NH2* → NH* + H* on Rh(111) precovered with 7.9 × 10¹⁴ NH cm⁻², in-plane cell area 1.01 nm² / harmonic transition-state theory on r2SCAN+rVV10//rev-vdW-DF2 (remark: the same calculation in rev-vdW-DF2 missed its lab check on clean surfaces' barriers; the barrier may be too high, as the path starts above the reactants' lowest state; the slab's lower magnetic state isn't used) / log10 of the reverse rate constant in s⁻¹ at 300 °C, per site at unit coverages: 5.2
methylated amorphous SiO2 (a model of SiOCH), with 2.8 Si-CH3 and 1.4 OH per nm², inhibitor layer of tris(dimethylamino)(methyl)silane (bound by SiMe(NMe2)3 + H* → SiC5H15N2* + C2H7N), 1.45 nm² cell / r2SCAN+rVV10 (remark: this method missed its lab check on layers' densities and losses; another form might fill its gaps; one patch of a glass that a learned potential made; the slab may have a lower form) / saturation density of molecules, until sites are exhausted or further molecules bind over 0.5 eV more weakly than the first: 0.7 molecules per nm²
Heusler LuNi2Sn (space group Fm-3m, no. 225), r2SCAN-relaxed structure / PBEsol + Boltzmann transport with a constant mean free path (remark: not checked against measurements) / three-axis average of the transverse orbital MR at a field-mean free path product of 100 T nm: 1.8 % / three-axis average of the transverse orbital MR at a field-mean free path product of 1000 T nm: 42 % / orbital Δρ/ρ (B ∥ I, three-axis average, Bℓ = 100 T nm): 0.97 % / orbital Δρ/ρ (B ∥ I, three-axis average, Bℓ = 1000 T nm): 18 %
amorphous Si3N4 with surface densities of 4.3 NH2 and 4.3 NH per nm², butanoic acid adsorbed, A = 1.16 nm² per cell / transition-state theory on r2SCAN+rVV10 (remark: not checked against measurements; one patch of a glass that a learned potential made; the slab has a lower form) / kB T² d ln k_des/dT for molecular desorption at 250 °C: 1.06 eV / log10 of the pre-exponential for desorption of the adsorbed molecule without reaction, in s⁻¹, at 250 °C: 18.2 / decadic logarithm of the molecular desorption rate constant in s⁻¹ at 150 °C: 5.6 / decadic logarithm of the molecular desorption rate constant in s⁻¹ at 250 °C: 8.0 / decadic logarithm of the molecular desorption rate constant in s⁻¹ at 350 °C: 9.6 / decadic logarithm of the molecular desorption rate constant in s⁻¹ at 450 °C: 10.8
O vacancy with 2 of its neighboring O swapped for 2 N, near the a-Al2O3/a-InGaZn4O7 interface, d_int = 0.1 Å (in a-Al2O3, from interface #1) / DFT-HSE06 (remark: one site in one model; the defect moves or rebonds away from this site; includes a wider rearrangement of the stack; this method missed its lab check) / E(+4/+3) − EV, with EV of amorphous InGaZn4O7: 1.41 eV / E(+3/0) − EV, with EV of amorphous InGaZn4O7: 1.93 eV
α-alumina (space group R-3c, no. 167), interstitial aluminum (Al(i)), charge +1, atom: O with 5 Al at 1.93 to 2.20 Å, 1.9 Å from the defect / PBEsol ΔSCF on r2SCAN geometries (remark: such values missed their lab check) / O 1s binding energy shift with respect to the pristine bulk: 0.81 eV
Cl_O defect in a-In-Ga-Zn-O with a cation ratio of In:Ga:Zn = 5:1:6, at an O site with original In–O bond lengths of 2.14, 2.20 and 2.21 Å, EF at the CBM, referenced to ½Cl2 and ½O2 / HSE06 (relaxed in HSE06) (remark: a learned potential made the glass; not checked against measurements; one site in one model) / E_f (q = +1): 0.98 eV
attack by the O atom of aqueous NH2OH on GeO2 (modeled by the Ge(OH)3-OGe(OH)3 cluster) with rupture of the Ge–O bond, 3 extra explicit H2O, [etchant] = 1 M, associative alternative to the lowest pathway found / LC-ωPBE-D3(BJ)/SMD//B3LYP-D4 (remark: this method missed its lab check) / Gibbs free energy of activation ΔG‡ at 25 °C for the greatest climb from the reactants or any previously reached minimum: 59.3 kJ mol⁻¹
Si(111) surface whose outermost atoms are each bonded to one terminal H, ordered monolayer of the alkene C13H26 (Si-H* + R-CH=CH2 → Si-CH2CH2R*, R = undecyl), Γ = 3.13 molecules nm⁻², 2/cell / rev-vdW-DF2 (remark: this kind of calculation missed its lab check) / z_max(molecules) − z_max(uncoated surface), excluding H atoms: 10.6 Å
H-covered Si0.5Ge0.5(100)-(2×1) in which both atoms of every dimer carry one H each, reaction Si-H* + PCl3 → Si-Cl* + PHCl2, 1.22 nm² supercell, gas pressure 10 Pa / transition-state theory on HSE06-D3(BJ)//r2SCAN+rVV10 (remark: r2SCAN+rVV10 missed its lab check on sticking probabilities; one random arrangement of the alloy; the saddle covers only part of the step; with estimated vibrations) / log10(r_net / s⁻¹) per site at 150 °C, competing reactions neglected: -11.1 / log10(r_net / s⁻¹) per site at 250 °C, competing reactions neglected: -9.0 / log10(r_net / s⁻¹) per site at 350 °C, competing reactions neglected: -7.5 / log10(r_net / s⁻¹) per site at 450 °C, competing reactions neglected: -6.4
gas-phase reaction CuCl(N2) → CuCl + N2 / a collision-limit estimate on PBE0-D3(BJ) (remark: not checked against measurements) / upper bound on log10(k∞/s⁻¹) at 200 °C: 5.2 / upper bound on log10(k∞/s⁻¹) at 300 °C: 7.3 / upper bound on log10(k∞/s⁻¹) at 400 °C: 8.7
bare Mo(110), surface Mo atom (bonded to 10 Mo, and to Cl of the adsorbate; level with the adsorbate-free surface's top heavy atom; one of 4 alike) beside reacted AlCl3 (split into AlCl (on Mo) and 2 × Cl (on Mo)), coverage 0.89 per nm² / r2SCAN ΔSCF on r2SCAN+rVV10 geometries (remark: its lab check passed, but had no case like this; other products may be lower) / Mo 3d5/2 BE (vs. EF, one-point calibration to experiment): 227.75 eV / Mo 3d5/2 binding energy shift relative to the substrate peak: -0.15 eV / Mo 3d5/2 initial-state shift vs. the substrate line: 0.00 eV / final-state (screening) contribution to the Mo 3d5/2 binding energy shift from the substrate line: -0.15 eV